First-principles data

r2SCAN predicts that Co$_{3}$Ge$_{5}$Nd$_{2}$ (space group Ibam, no. 72) has a mean Bader charge (Nd) of 1.53 e, a mean Bader charge (Co) of -0.36 e and a mean Bader charge (Ge) of -0.40 e.